Relaxed structures from a DFT study of these cases:
- a Si vacancy with added 3 H near the interface of amorphous SiO2 on amorphous InGaZnO4
- a Si vacancy near the interface of amorphous SiO2 on amorphous InGaZnO4

They can include metastable forms and reference structures, such as a clean host or a free molecule. Learned potentials proposed many of the starting structures, and made any amorphous part.

A periodic cell (Ga20H3In20O150Si34Zn20, net moment 1 μB), relaxed in r2SCAN:
247
Lattice="11 0 0 0 11 0 0 0 26.3236" pbc="T T T"
O 6.856 4.547 0.013
Si 9.305 10.086 0.1
O 4.723 10.294 0.105
O 7.61 9.969 0.158
O 6.699 1.894 0.41
O 9.736 0.557 0.459
O 1.537 7.47 0.536
Zn 8.82 2.158 0.641
O 4.618 3.755 0.588
Zn 0.435 5.782 0.61
Ga 6.274 0.155 0.738
O 2.136 2.499 0.748
O 2.065 10.419 0.827
In 5.397 5.805 0.95
O 9.532 6.028 1.019
O 6.638 7.479 1.172
O 9.99 9.038 1.164
In 8.634 7.583 1.932
Ga 0.922 8.736 1.911
Zn 3.001 3.88 1.988
In 1.891 1.002 2.22
O 9.055 3.235 2.217
O 1.067 4.738 2.215
O 6.077 10.788 2.505
O 4.318 5.409 2.702
Zn 4.63 9.383 2.707
O 2.707 8.461 2.846
Ga 10.698 3.618 2.899
O 10.953 7.491 3.099
O 6.026 2.855 3.179
O 0.738 10.257 3.158
O 3.516 10.932 3.326
O 0.468 2.028 3.372
O 3.164 2.541 3.449
Zn 7.88 2.488 3.52
O 8.176 8.554 3.713
Ga 5.582 4.523 3.803
Zn 3.673 7.001 3.754
O 7.044 5.645 3.938
Zn 0.81 5.926 3.916
Zn 7.408 10.294 3.904
In 5.045 1.213 4.004
O 5.149 8.222 4.248
Ga 2.255 9.845 4.172
O 8.574 0.821 4.264
O 10.375 4.548 4.529
In 10.661 0.607 4.697
In 9.978 8.19 4.823
O 2.43 6.148 4.948
Zn 6.839 7.413 4.897
Ga 2.589 2.221 5.179
O 6.14 10.891 5.288
O 1.794 0.57 5.411
In 8.415 4.961 5.415
O 4.797 4.602 5.465
O 7.312 3.158 5.593
O 2.705 9.007 5.721
O 10.704 9.818 5.787
O 4.296 1.912 5.932
O 8.617 6.984 5.912
Zn 5.017 9.31 5.968
O 0.21 7.002 6.133
O 10.123 1.882 6.321
O 1.903 3.568 6.281
Ga 3.185 4.996 6.288
In 7.939 1.254 6.387
Zn 10.903 3.67 6.354
Ga 1.914 7.534 6.533
Ga 5.655 3.507 6.748
O 6.219 7.929 6.92
O 9.464 4.77 7.31
O 8.26 10.43 7.29
In 2.051 10.492 7.263
O 3.032 6.387 7.462
Ga 10.025 6.628 7.545
O 4.284 10.153 7.598
Ga 4.562 0.969 7.668
O 6.178 1.835 7.66
O 6.633 4.912 7.657
Zn 10.101 9.814 7.657
Ga 7.54 8.835 7.82
O 4.038 3.911 7.907
O 2.808 1.267 8.243
O 1.606 8.617 8.193
Zn 10.395 1.658 8.334
O 0.376 0.015 8.445
Ga 2.421 3.044 8.431
Zn 5.71 6.609 8.372
O 9.222 8.124 8.357
O 8.514 2.172 8.496
Ga 8 4.007 8.591
O 0.583 3.254 8.692
O 0.382 6.152 8.802
In 2.324 6.938 9.423
Ga 6.865 1.461 9.523
O 4.385 7.644 9.484
O 6.889 9.2 9.519
O 5.092 0.715 9.74
Ga 10.822 4.643 9.676
Zn 4.862 4.08 9.838
In 4.806 9.617 9.77
O 6.661 3.332 9.921
O 8.982 4.849 9.94
Zn 0.976 9.621 9.955
O 3.124 3.059 10.238
O 6.383 6.242 10.409
O 3.612 5.562 10.595
O 2.857 10.111 10.728
O 10.28 10.236 10.698
In 8.501 9.2 10.825
In 3.145 1.131 10.9
O 7.765 0.772 11.012
O 1.414 7.986 11.102
Ga 7.998 5.867 11.188
O 9.867 2.56 11.328
O 0.676 4.949 11.276
Ga 4.854 6.797 11.308
Ga 10.479 0.835 11.619
Zn 2.525 4.291 11.597
O 9.118 7.253 11.551
In 7.832 2.822 11.796
O 1.233 1.393 11.871
O 4.751 8.557 12.032
O 5.724 2.639 12.298
In 0.165 6.851 12.344
Zn 10.918 3.676 12.579
O 7.612 4.755 12.595
In 2.679 8.957 12.705
O 7.527 9.296 12.659
O 3.629 1.19 12.985
Zn 7.859 0.224 13.071
O 4.64 5.882 13.145
O 9.872 10.995 13.234
O 5.942 0.213 13.52
Si 5.133 1.641 13.469
O 2.519 4.299 13.476
O 2.205 6.976 13.451
Ga 5.703 9.331 13.516
O 10.433 5.324 13.574
O 10.348 8.346 13.646
O 8.239 2.057 13.844
In 5.938 4.334 13.843
O 1.278 10.201 13.816
Si 3.145 5.726 13.924
Zn 8.379 7.92 13.86
In 1.756 1.417 13.957
O 10.908 2.49 14.1
Si 10.7 9.859 14.077
O 3.964 9.388 14.471
O 5.198 2.605 14.748
O 6.595 8.218 14.66
Si 9.466 2.413 14.848
Si 9.796 5.347 15.053
O 8.597 6.444 15.112
O 9.153 3.905 15.439
O 3.494 5.737 15.516
O 6.81 5.142 15.595
H 6.439 7.986 15.597
O 10.162 9.966 15.61
O 2.206 1.957 15.828
H 7.489 4.497 15.876
O 9.612 1.462 16.138
O 10.957 5.668 16.12
Si 3.99 9.745 16.071
O 5.283 10.696 16.271
H 6.674 6.376 16.641
O 2.672 10.511 16.607
Si 9.392 10.946 16.64
O 7.8 10.696 16.663
O 4.454 3.835 17.047
Si 3.516 5.136 17.025
O 4.211 8.468 17.017
Si 2.452 1.056 17.114
O 6.526 7.218 17.131
Si 6.407 0.224 17.291
O 6.289 1.84 17.401
O 2.008 4.837 17.546
Si 0.509 5.453 17.607
Si 4.945 2.591 17.936
Si 5.133 7.484 17.907
O 3.745 1.513 17.996
O 1.21 1.129 18.142
O 4.227 6.158 18.07
O 9.99 10.726 18.116
O 0.553 6.934 18.27
O 10.53 4.497 18.485
O 6.233 10.633 18.791
Si 10.918 0.724 18.991
O 10.003 2.026 19.316
O 5.588 8.139 19.33
O 5.324 3.137 19.42
O 2.525 8.086 19.645
Si 1.079 7.352 19.724
Si 10.293 3.541 19.77
Si 5.709 9.647 19.943
O 0.371 0.006 20.357
O 3.08 4.043 20.432
O 4.195 9.976 20.436
O 0.064 8.38 20.459
O 1.244 6.014 20.608
O 0.619 3.486 20.688
Si 4.661 3.873 20.677
O 9.075 4.092 20.713
O 5.239 5.375 20.888
Si 3.227 8.788 20.934
Si 1.722 4.564 21.108
Si 0.524 9.707 21.287
O 6.607 9.78 21.278
O 3.982 7.631 21.796
O 2.049 9.477 21.795
O 4.912 3.021 22.027
Si 4.974 6.398 22.111
Si 8.779 3.948 22.297
O 7.493 3.013 22.55
O 6.432 6.967 22.468
O 10.663 9.912 22.613
O 1.892 4.688 22.705
Si 6.626 10.356 22.811
O 5.967 0.833 22.898
O 8.85 8.04 22.867
Si 6.047 2.431 23.009
O 10.115 3.408 23.03
O 8.496 5.398 23.032
Si 7.817 6.872 23.248
O 8.197 10.591 23.162
O 4.348 5.533 23.36
Si 9.349 9.499 23.408
Si 2.89 5.037 23.913
O 5.95 9.358 23.867
O 5.73 2.9 24.532
Si 10.536 3.424 24.601
O 2.337 6.33 24.738
O 0.705 2.335 24.844
O 2.936 3.678 24.809
O 7.558 6.918 24.86
O 9.704 9.462 24.978
O 2.816 9.07 25.098
O 2.962 0.906 25.151
O 10.879 4.916 25.193
O 9.104 3.161 25.357
Si 2.215 2.352 25.453
In 8.686 5.262 25.664
Si 2.734 7.557 25.724
In 6.157 8.448 25.66
Si 3.127 10.459 25.921
Si 5.918 3.212 26.107
O 4.288 7.264 26.202

A periodic cell (Ga20H3In20O150Si34Zn20, net moment 1 μB), relaxed in r2SCAN:
247
Lattice="11 0 0 0 11 0 0 0 26.3236" pbc="T T T"
O 6.891 4.556 0.018
Si 9.322 10.093 0.105
O 4.763 10.31 0.053
O 7.63 9.979 0.177
O 9.766 0.566 0.438
O 6.724 1.902 0.409
O 1.556 7.49 0.526
Zn 8.846 2.165 0.616
O 4.648 3.768 0.569
Zn 0.456 5.794 0.593
Ga 6.288 0.166 0.735
O 2.175 2.521 0.733
O 2.118 10.446 0.821
In 5.413 5.813 0.936
O 9.55 6.041 0.993
O 6.648 7.488 1.157
O 10.007 9.053 1.177
In 8.639 7.586 1.904
Ga 0.931 8.73 1.909
Zn 3.01 3.891 1.986
In 1.917 1.018 2.207
O 9.052 3.245 2.196
O 1.069 4.743 2.201
O 6.07 10.783 2.499
O 4.319 5.413 2.689
Zn 4.641 9.377 2.723
O 2.737 8.463 2.838
Ga 10.699 3.621 2.873
O 10.973 7.487 3.09
O 0.75 10.25 3.149
O 6.011 2.845 3.17
O 0.457 2.02 3.325
O 3.531 10.937 3.342
O 3.15 2.545 3.453
Zn 7.871 2.495 3.49
O 8.168 8.543 3.686
Ga 5.568 4.513 3.797
Zn 3.681 6.998 3.761
O 7.029 5.63 3.933
Zn 0.81 5.916 3.913
Zn 7.428 10.292 3.865
In 5.057 1.207 4.025
O 8.569 0.833 4.237
Ga 2.265 9.847 4.158
O 5.154 8.221 4.287
O 10.375 4.532 4.514
In 10.654 0.618 4.662
In 9.97 8.184 4.794
O 2.432 6.135 4.939
Zn 6.852 7.404 4.898
Ga 2.578 2.21 5.184
O 6.196 10.888 5.292
O 1.759 0.564 5.408
In 8.411 4.93 5.398
O 4.781 4.575 5.461
O 7.301 3.141 5.583
O 2.65 9.013 5.714
O 10.52 9.861 5.779
O 4.276 1.881 5.933
O 8.614 6.951 5.868
Zn 5.067 9.316 5.993
O 0.205 7.01 6.098
O 10.116 1.867 6.314
O 1.886 3.559 6.285
Zn 10.888 3.659 6.34
Ga 3.173 4.982 6.289
In 7.933 1.222 6.365
Ga 1.907 7.526 6.519
Ga 5.65 3.496 6.748
O 6.242 7.946 6.976
O 9.465 4.765 7.302
In 2.023 10.49 7.264
O 3.034 6.39 7.445
Ga 10.001 6.631 7.495
O 6.162 1.822 7.627
O 4.262 10.139 7.582
O 8.141 10.531 7.57
Ga 4.537 0.957 7.693
O 6.611 4.9 7.665
Zn 10.026 9.846 7.663
O 4.027 3.906 7.914
Ga 7.522 8.832 7.957
O 2.773 1.263 8.233
O 1.585 8.619 8.18
Zn 10.388 1.666 8.338
O 9.23 8.127 8.299
Zn 5.658 6.586 8.357
O 0.336 -0.001 8.464
O 8.521 2.209 8.477
Ga 2.419 3.041 8.457
Ga 7.971 4.014 8.62
O 0.579 3.255 8.744
O 0.365 6.162 8.759
Ga 6.888 1.405 9.419
In 2.282 6.956 9.398
O 4.358 7.617 9.48
Ga 10.771 4.682 9.638
O 5.077 0.684 9.697
O 6.863 9.04 9.683
In 4.776 9.591 9.77
O 6.653 3.254 9.924
Zn 4.874 4.092 9.86
O 8.938 4.927 9.932
Zn 0.93 9.642 9.963
O 3.152 3.04 10.257
O 6.246 6.039 10.432
O 3.457 5.565 10.575
O 2.832 10.116 10.729
O 10.318 10.299 10.848
O 7.708 0.64 10.908
In 3.137 1.122 10.951
In 8.404 9.508 11.002
O 1.361 8.002 11.083
Ga 7.906 5.857 11.23
O 0.533 4.981 11.296
Ga 4.759 6.725 11.309
O 9.765 2.528 11.389
Zn 2.356 4.275 11.524
O 8.902 7.333 11.695
Ga 10.555 0.895 11.768
In 7.734 2.657 11.802
O 1.256 1.597 11.942
O 4.738 8.52 11.992
O 5.688 2.526 12.31
In 0.079 6.928 12.32
Zn 10.589 3.827 12.583
O 7.613 4.634 12.581
In 2.664 8.926 12.705
O 3.593 1.119 13.041
O 7.649 9.441 12.997
O 4.537 5.72 13.062
O 9.902 0.105 13.374
O 2.162 6.874 13.387
O 5.934 0.123 13.544
Si 5.105 1.541 13.492
O 2.435 4.165 13.457
Ga 5.714 9.185 13.495
O 10.291 5.477 13.603
O 10.327 8.439 13.644
Zn 7.899 0.244 13.728
O 1.331 10.157 13.73
Zn 8.436 7.851 13.849
In 5.945 4.236 13.863
Si 3.086 5.628 13.892
In 1.872 2.028 13.965
O 8.191 2.127 14.01
Si 10.79 9.923 14.11
O 10.837 2.713 14.15
O 6.543 7.644 14.18
O 4.058 9.235 14.475
O 5.152 2.514 14.757
H 6.343 6.796 14.763
Si 9.437 2.6 14.973
Si 9.805 5.506 15.154
O 6.233 5.514 15.427
O 8.817 6.755 15.36
O 9.036 4.097 15.488
O 3.411 5.644 15.475
O 10.338 10.081 15.671
O 2.127 1.903 15.929
H 7.06 5.294 15.872
O 0.117 5.571 16.097
Si 4.1 9.661 16.062
O 9.678 1.601 16.22
O 5.368 10.658 16.2
O 7.876 10.787 16.439
H 7.363 7.173 16.545
Si 9.476 0.048 16.636
O 2.773 10.412 16.582
O 4.418 3.728 17.027
Si 3.649 5.134 17.001
O 4.437 8.399 16.985
Si 2.481 0.931 17.135
Si 6.489 0.191 17.218
O 6.315 1.791 17.399
O 6.955 7.441 17.376
Si 0.626 5.481 17.615
O 2.163 4.974 17.66
Si 4.953 2.521 17.93
O 4.571 6.094 17.926
Si 5.427 7.465 17.87
O 3.786 1.403 17.994
O 1.265 0.902 18.201
O 0.559 6.979 18.243
O 9.901 10.777 18.159
O 10.641 4.519 18.482
O 6.408 10.51 18.685
Si 10.914 0.7 19.034
O 10.085 2.067 19.287
O 5.335 3.089 19.406
O 5.664 8.073 19.375
O 2.582 8.103 19.569
Si 1.136 7.375 19.686
Si 10.363 3.574 19.762
Si 5.827 9.608 19.892
O 4.305 9.982 20.333
O 0.26 0.018 20.446
O 3.124 4.023 20.444
O 0.139 8.387 20.462
O 1.324 6.028 20.554
O 0.666 3.506 20.705
Si 4.705 3.851 20.665
O 9.132 4.121 20.692
Si 3.312 8.814 20.838
O 5.279 5.357 20.86
Si 1.774 4.586 21.096
O 6.698 9.81 21.236
Si 0.586 9.704 21.309
O 4.026 7.649 21.731
O 2.153 9.55 21.695
O 4.968 3.009 22.02
Si 5.011 6.41 22.057
Si 8.828 3.967 22.274
O 6.471 6.972 22.419
O 7.548 3.025 22.521
O 1.918 4.739 22.693
O 10.811 9.805 22.702
Si 6.737 10.369 22.774
O 6.065 0.837 22.899
O 8.891 8.034 22.857
Si 6.113 2.437 22.998
O 10.16 3.429 23.015
O 8.527 5.406 23.025
O 8.32 10.601 23.092
Si 7.839 6.88 23.226
O 4.378 5.567 23.324
Si 9.423 9.475 23.41
O 6.079 9.36 23.831
Si 2.929 5.068 23.894
O 5.792 2.914 24.519
Si 10.572 3.442 24.586
O 2.372 6.349 24.734
O 0.744 2.358 24.832
O 2.977 3.701 24.783
O 7.561 6.919 24.836
O 9.699 9.435 24.994
O 2.997 0.931 25.131
O 2.837 9.092 25.085
O 10.908 4.935 25.179
O 9.139 3.172 25.338
Si 2.256 2.379 25.436
In 8.708 5.272 25.633
In 6.183 8.465 25.64
Si 2.758 7.581 25.716
Si 3.161 10.483 25.901
Si 5.955 3.224 26.097
O 4.311 7.29 26.198

A periodic cell (Ga20H3In20O150Si34Zn20, net moment 1 μB), relaxed in r2SCAN:
247
Lattice="11 0 0 0 11 0 0 0 26.3236" pbc="T T T"
O 4.787 10.305 0.037
Si 9.34 10.093 0.103
O 7.647 9.977 0.176
O 6.742 1.898 0.409
O 9.784 0.563 0.451
O 1.57 7.484 0.522
Zn 8.86 2.161 0.62
O 4.667 3.759 0.567
Zn 0.468 5.788 0.598
Ga 6.302 0.162 0.737
O 2.19 2.52 0.735
O 2.143 10.447 0.821
In 5.425 5.805 0.934
O 9.562 6.033 0.993
O 6.661 7.48 1.151
O 10.023 9.041 1.164
In 8.65 7.582 1.898
Ga 0.939 8.719 1.912
Zn 3.012 3.89 1.994
In 1.92 1.014 2.206
O 9.05 3.244 2.198
O 1.071 4.738 2.207
O 6.071 10.776 2.497
O 4.32 5.407 2.684
Zn 4.643 9.372 2.734
O 2.74 8.458 2.84
Ga 10.697 3.617 2.876
O 10.972 7.48 3.088
O 0.752 10.243 3.144
O 6.007 2.838 3.17
O 0.453 2.012 3.32
O 3.533 10.932 3.347
O 3.146 2.539 3.456
Zn 7.867 2.492 3.49
O 8.169 8.54 3.678
Ga 5.564 4.506 3.798
Zn 3.68 6.99 3.763
O 7.024 5.622 3.932
Zn 0.803 5.91 3.923
Zn 7.428 10.287 3.865
In 5.056 1.202 4.031
O 8.565 0.83 4.237
Ga 2.264 9.844 4.16
O 5.154 8.213 4.295
O 10.372 4.523 4.517
In 10.65 0.616 4.662
In 9.966 8.182 4.792
O 2.431 6.127 4.938
Zn 6.852 7.398 4.897
Ga 2.572 2.205 5.188
O 6.195 10.88 5.293
O 1.752 0.559 5.407
In 8.404 4.92 5.399
O 4.774 4.567 5.46
O 7.293 3.132 5.583
O 2.643 9.008 5.714
O 10.506 9.86 5.779
O 4.269 1.875 5.935
O 8.608 6.944 5.858
Zn 5.07 9.31 6.004
O 0.2 7.003 6.089
O 10.109 1.858 6.32
O 1.878 3.554 6.286
Ga 3.167 4.977 6.293
In 7.927 1.216 6.369
Zn 10.879 3.651 6.35
Ga 1.9 7.522 6.518
Ga 5.641 3.488 6.75
O 6.242 7.946 6.992
O 9.456 4.762 7.302
In 2.011 10.483 7.267
O 3.032 6.389 7.444
Ga 9.993 6.626 7.487
O 6.152 1.814 7.626
O 4.252 10.134 7.583
O 8.126 10.531 7.588
Ga 4.524 0.953 7.7
O 6.598 4.892 7.669
Zn 10.012 9.842 7.664
O 4.015 3.9 7.914
Ga 7.515 8.83 7.985
O 2.755 1.26 8.226
O 1.569 8.614 8.172
O 9.225 8.12 8.291
Zn 10.374 1.66 8.35
Zn 5.649 6.582 8.361
O 8.509 2.207 8.481
Ga 2.404 3.037 8.456
O 0.321 10.991 8.473
Ga 7.951 4.008 8.634
O 0.564 3.252 8.746
O 0.36 6.157 8.748
Ga 6.875 1.395 9.415
In 2.271 6.96 9.395
O 4.349 7.618 9.482
Ga 10.751 4.686 9.63
O 5.056 0.683 9.696
O 6.855 9.034 9.711
In 4.765 9.592 9.777
O 6.635 3.241 9.932
Zn 4.859 4.088 9.862
O 8.921 4.934 9.93
Zn 0.901 9.645 9.97
O 3.135 3.035 10.257
O 6.23 6.028 10.434
O 3.438 5.565 10.567
O 2.812 10.118 10.725
O 7.674 0.623 10.909
O 10.295 10.301 10.871
In 3.113 1.121 10.963
O 1.34 8.003 11.073
In 8.376 9.517 11.058
Ga 7.887 5.851 11.244
O 0.499 4.984 11.295
Ga 4.747 6.723 11.309
O 9.735 2.515 11.394
Zn 2.321 4.279 11.503
O 8.887 7.333 11.697
Ga 10.536 0.895 11.797
In 7.707 2.618 11.816
O 1.236 1.603 11.951
O 4.711 8.524 11.992
O 5.66 2.505 12.324
In 0.06 6.933 12.314
Zn 10.524 3.846 12.575
O 7.608 4.603 12.575
In 2.65 8.927 12.695
O 4.519 5.699 13.038
O 3.558 1.101 13.058
O 7.635 9.437 13.084
O 9.871 0.095 13.395
O 2.407 4.176 13.437
O 2.151 6.88 13.371
Si 5.072 1.519 13.506
Ga 5.708 9.139 13.507
O 5.903 0.104 13.562
O 10.267 5.497 13.616
O 10.311 8.425 13.661
O 1.31 10.142 13.714
Zn 7.864 0.232 13.851
In 5.927 4.209 13.857
Si 3.071 5.63 13.867
O 6.525 7.455 13.908
Zn 8.431 7.811 13.861
In 1.855 2.076 13.967
O 8.161 2.127 14.048
O 10.803 2.717 14.126
Si 10.774 9.913 14.112
O 4.072 9.187 14.511
H 6.359 6.746 14.661
O 5.104 2.5 14.765
Si 9.425 2.61 14.981
Si 9.804 5.518 15.175
O 6.264 5.482 15.406
O 3.412 5.652 15.445
O 8.803 6.754 15.414
O 9.043 4.105 15.51
O 10.344 10.078 15.682
H 7.148 5.328 15.761
O 2.07 2.118 15.948
O 0.131 5.578 16.102
Si 4.026 9.741 16.058
O 9.699 1.612 16.225
O 5.356 10.649 16.223
O 2.715 10.611 16.395
O 7.877 10.82 16.4
Si 9.484 0.06 16.63
H 7.36 7.338 16.68
O 6.563 7.872 16.79
O 4.461 3.784 17.033
Si 3.667 5.171 16.973
Si 2.44 1.07 17.086
Si 6.492 0.205 17.205
O 4.136 8.577 17.162
O 6.31 1.805 17.376
Si 0.644 5.481 17.617
O 2.196 5.019 17.663
O 4.601 6.178 17.837
Si 5.3 7.625 17.768
Si 4.961 2.549 17.915
O 3.759 1.467 17.963
O 1.237 0.955 18.162
O 9.889 10.784 18.16
O 0.542 6.97 18.264
O 10.679 4.496 18.479
O 6.453 10.554 18.687
Si 10.911 0.711 19.023
O 10.068 2.062 19.312
O 5.785 8.082 19.27
O 5.348 3.086 19.402
O 2.593 8.052 19.589
Si 1.133 7.355 19.705
Si 10.384 3.567 19.769
Si 5.875 9.604 19.86
O 4.337 9.935 20.276
O 0.303 0.013 20.416
O 3.144 4.042 20.439
O 0.155 8.388 20.475
O 1.296 6.006 20.574
O 0.692 3.475 20.705
Si 4.723 3.851 20.662
O 9.164 4.143 20.698
Si 3.337 8.796 20.827
O 5.311 5.353 20.855
Si 1.785 4.571 21.102
O 6.719 9.787 21.221
Si 0.619 9.712 21.301
O 4.075 7.647 21.719
O 2.189 9.555 21.678
O 4.981 3.007 22.016
Si 5.045 6.401 22.058
Si 8.851 3.973 22.279
O 6.506 6.962 22.418
O 7.563 3.037 22.514
O 1.94 4.721 22.697
O 10.843 9.824 22.694
Si 6.764 10.362 22.755
O 6.092 0.832 22.865
O 8.926 8.038 22.853
Si 6.132 2.432 22.988
O 10.178 3.422 23.017
O 8.559 5.409 23.039
O 8.347 10.604 23.062
Si 7.873 6.887 23.231
O 4.399 5.563 23.319
Si 9.454 9.485 23.398
O 6.114 9.358 23.821
Si 2.95 5.065 23.895
O 5.808 2.892 24.513
Si 10.593 3.437 24.588
O 2.391 6.353 24.722
O 0.767 2.354 24.83
O 2.999 3.703 24.79
O 7.593 6.932 24.839
O 9.72 9.457 24.983
O 3.019 0.932 25.13
O 2.851 9.091 25.083
O 10.928 4.93 25.18
O 9.16 3.166 25.341
Si 2.277 2.378 25.439
In 8.726 5.268 25.63
In 6.198 8.466 25.637
Si 2.772 7.579 25.713
Si 3.181 10.483 25.898
Si 5.971 3.217 26.09
O 4.326 7.285 26.194
O 6.902 4.554 26.318

A periodic cell (Ga20H3In20O150Si34Zn20, charge +1, net moment 2 μB), relaxed in r2SCAN:
247
Lattice="11 0 0 0 11 0 0 0 26.3236" pbc="T T T"
Si 9.325 10.103 0.092
O 4.76 10.308 0.054
O 7.632 9.982 0.175
O 6.734 1.909 0.436
O 9.772 0.568 0.461
O 1.563 7.492 0.515
Zn 8.859 2.172 0.607
O 4.647 3.759 0.573
Zn 0.449 5.806 0.576
Ga 6.291 0.168 0.728
O 2.159 2.524 0.727
O 2.11 10.433 0.819
In 5.409 5.815 0.902
O 9.542 6.051 0.98
O 6.627 7.502 1.152
O 10.015 9.05 1.152
In 8.623 7.604 1.875
Ga 0.941 8.752 1.881
Zn 3.027 3.897 1.96
In 1.912 1.022 2.192
O 9.092 3.264 2.183
O 1.089 4.765 2.194
O 6.065 10.801 2.498
O 4.34 5.436 2.681
Zn 4.637 9.394 2.709
O 2.747 8.478 2.837
Ga 10.728 3.645 2.876
O 10.996 7.51 3.08
O 6.035 2.881 3.185
O 0.749 10.267 3.151
O 3.523 10.956 3.341
O 0.502 2.058 3.365
Zn 7.888 2.521 3.445
O 3.175 2.562 3.43
Zn 3.702 7.015 3.75
O 8.178 8.566 3.671
Ga 5.591 4.553 3.792
Zn 7.435 10.317 3.849
O 7.054 5.667 3.938
Zn 0.847 5.947 3.88
In 5.054 1.236 3.998
O 8.573 0.869 4.215
Ga 2.267 9.854 4.153
O 5.165 8.252 4.294
O 10.405 4.564 4.521
In 10.655 0.644 4.66
In 9.988 8.213 4.768
O 2.445 6.172 4.946
Zn 6.87 7.441 4.888
Ga 2.554 2.228 5.142
O 6.212 10.936 5.291
O 1.745 0.585 5.423
In 8.45 4.971 5.384
O 4.798 4.617 5.458
O 7.318 3.205 5.613
O 2.657 9.047 5.726
O 10.463 9.899 5.778
O 4.248 1.888 5.9
O 8.635 6.99 5.882
Zn 5.081 9.347 5.984
O 0.213 7.071 6.111
In 7.925 1.256 6.324
O 10.101 1.904 6.312
O 1.902 3.574 6.28
Zn 10.9 3.688 6.345
Ga 3.181 5.005 6.281
Ga 1.922 7.552 6.522
Ga 5.686 3.58 6.75
O 6.264 8.001 6.987
O 9.474 4.817 7.336
In 2.035 10.521 7.273
O 3.028 6.402 7.458
Ga 9.998 6.704 7.492
Ga 4.543 0.994 7.602
O 6.145 1.889 7.604
O 4.297 10.175 7.588
O 8.124 10.615 7.605
O 6.621 4.963 7.703
Zn 10.012 9.912 7.661
O 4.043 3.935 7.905
Ga 7.521 8.908 7.969
O 1.619 8.655 8.201
O 2.817 1.276 8.273
Zn 10.385 1.696 8.326
O 9.226 8.192 8.338
Ga 2.433 3.063 8.429
Zn 5.687 6.638 8.361
O 0.345 0.036 8.469
O 8.516 2.252 8.486
Ga 8.001 4.073 8.62
O 0.589 3.288 8.703
O 0.36 6.24 8.776
Ga 6.887 1.505 9.352
In 2.314 6.983 9.408
O 4.391 7.647 9.484
Ga 10.795 4.726 9.591
O 5.164 0.704 9.747
O 6.893 9.094 9.714
Zn 4.875 4.126 9.849
In 4.795 9.627 9.771
O 6.664 3.313 9.944
Zn 0.943 9.639 9.948
O 8.968 4.879 9.998
O 3.158 3.073 10.24
O 6.293 6.102 10.467
O 3.507 5.599 10.614
O 2.843 10.14 10.712
O 10.303 10.278 10.825
O 7.716 0.695 10.887
In 3.13 1.148 10.911
In 8.508 9.273 11.002
O 1.384 8.003 11.103
O 0.568 4.934 11.257
Ga 7.928 5.839 11.263
Ga 4.798 6.772 11.326
O 9.69 2.4 11.384
Zn 2.402 4.294 11.535
O 8.988 7.271 11.668
Ga 10.577 0.823 11.818
O 1.24 1.615 11.917
In 7.699 2.744 11.865
O 4.736 8.543 12.009
O 5.678 2.566 12.311
In 0.133 6.885 12.351
Zn 10.654 3.738 12.495
O 7.575 4.692 12.67
In 2.657 8.947 12.707
O 7.646 9.401 12.941
O 3.594 1.13 13.007
O 4.579 5.76 13.152
O 9.88 0.05 13.391
O 2.181 6.871 13.419
O 5.943 0.165 13.533
Si 5.095 1.573 13.479
O 2.468 4.169 13.46
Ga 5.686 9.25 13.515
O 10.366 5.374 13.553
O 10.352 8.404 13.635
O 1.317 10.192 13.715
Zn 7.903 0.197 13.792
In 5.91 4.301 13.948
Si 3.096 5.628 13.932
Zn 8.404 7.893 13.92
In 1.902 2.014 13.967
O 8.192 2.115 14.002
O 10.846 2.635 14.068
Si 10.794 9.88 14.121
O 6.502 7.861 14.414
O 3.989 9.287 14.46
O 5.095 2.549 14.745
Si 9.474 2.545 14.932
Si 9.835 5.486 15.085
O 8.782 6.658 15.248
O 9.13 4.042 15.48
O 3.443 5.601 15.518
O 10.323 10.017 15.68
O 2.101 2.037 15.945
H 7.585 4.477 15.903
O 6.65 4.783 15.861
H 6.556 7.57 15.963
Si 3.989 9.712 16.044
O 0.112 5.599 16.067
O 9.716 1.552 16.177
H 6.633 5.716 16.244
O 5.336 10.6 16.214
O 7.856 10.799 16.374
O 2.682 10.53 16.49
Si 9.467 0.014 16.621
O 6.459 7.132 16.858
O 4.164 8.455 17.026
Si 2.419 1.017 17.127
O 4.361 3.723 17.093
Si 3.511 5.07 17.063
Si 6.471 0.184 17.189
O 6.267 1.778 17.368
Si 0.525 5.462 17.608
O 2.025 4.853 17.658
Si 5.169 7.455 17.797
O 3.741 1.396 18.007
Si 4.923 2.499 17.957
O 4.315 6.107 18.015
O 1.19 0.965 18.172
O 0.53 6.957 18.239
O 9.856 10.773 18.155
O 10.502 4.532 18.459
O 6.461 10.508 18.656
Si 10.86 0.716 19.029
O 5.748 8.053 19.201
O 10.008 2.066 19.292
O 5.331 3.041 19.433
O 2.567 8.082 19.541
Si 1.121 7.36 19.675
Si 10.292 3.58 19.753
Si 5.855 9.566 19.822
O 4.322 9.925 20.225
O 0.244 0.02 20.423
O 3.107 3.998 20.434
O 0.138 8.388 20.445
O 1.319 6.021 20.549
O 0.629 3.515 20.648
Si 4.687 3.827 20.675
O 9.085 4.128 20.709
O 5.268 5.334 20.846
Si 3.311 8.804 20.793
Si 1.751 4.567 21.076
O 6.687 9.737 21.192
Si 0.59 9.708 21.284
O 2.168 9.569 21.644
O 4.052 7.649 21.675
O 4.941 3.004 22.042
Si 5.007 6.395 22.039
Si 8.805 3.96 22.294
O 6.471 6.944 22.409
O 7.526 3.019 22.547
O 1.895 4.706 22.677
O 10.825 9.792 22.685
Si 6.737 10.34 22.719
O 6.06 0.808 22.822
O 8.896 8.02 22.855
Si 6.094 2.403 22.994
O 10.151 3.42 23.006
O 8.322 10.585 23.019
O 8.518 5.395 23.063
Si 7.833 6.878 23.23
O 4.35 5.569 23.3
Si 9.427 9.473 23.381
O 6.09 9.351 23.803
Si 2.903 5.063 23.874
O 5.766 2.833 24.53
Si 10.569 3.436 24.576
O 2.349 6.354 24.705
O 0.738 2.349 24.822
O 2.965 3.708 24.782
O 7.553 6.933 24.84
O 9.69 9.473 24.969
O 2.992 0.93 25.136
O 2.834 9.094 25.071
O 10.906 4.927 25.174
O 9.134 3.169 25.328
Si 2.247 2.379 25.428
In 8.706 5.272 25.616
In 6.175 8.473 25.621
Si 2.752 7.577 25.69
Si 3.156 10.479 25.895
Si 5.949 3.208 26.091
O 4.308 7.281 26.161
O 6.875 4.554 26.296
